DFT results

formula & space group & system & method & remark & maximum zone-center phonon frequency (no LO-TO splitting) [1/cm] \\
\hline
Sb4Se3 & R-3m & +1% uniaxial strain along [1-100] & MACE-MPA-0+D3(BJ) (machine-learned potential) & without LO-TO splitting & 176 \\